First-principles data

With DFT (r2SCAN), we obtain for NaLaTi2O6 (P4/mmm) a formation energy from the elements of -3.33 eV atom⁻¹.
With PBE+D3(BJ), we obtain for TiSnS2Se2 (P3m1) a formation energy from the elements of -0.81 eV atom⁻¹.
Calculations on BaCaHf2O6 (Pmm2) with DFT-PBEsol (remark: doubtful) yield a formation energy from the elements of -3.43 eV atom⁻¹.
Calculations on TaNbO5 (Pm) with MACE-MPA-0 (machine-learned potential) (remark: doubtful) yield a formation energy from the elements of -2.88 eV atom⁻¹.
Experimentally, CuCl2 (C2/m) has a formation enthalpy of -223.4 kJ/mol (298 K). Calculations on CuCl2 (P4/mmm) with MACE-MPA-0 (machine-learned potential) (remark: doubtful: it includes the strain energy of another functional's geometry) yield a formation energy from the elements of -0.45 eV atom⁻¹.
Calculations on Ge4S5Te3 (Pm) with SevenNet-0 (machine-learned potential) (remark: doubtful: it includes the strain energy of another functional's geometry) yield a formation energy from the elements of -0.13 eV atom⁻¹.
With optB88-vdW, we obtain for As2Sb2SeTe5 (R3m) (remark: doubtful: it includes the strain energy of another functional's geometry) a formation energy from the elements of -0.06 eV atom⁻¹.
Calculations on AuCuCo2As2 (P-4m2) with PET-OMat-S (machine-learned potential) yield a formation energy from the elements of 0.15 eV atom⁻¹.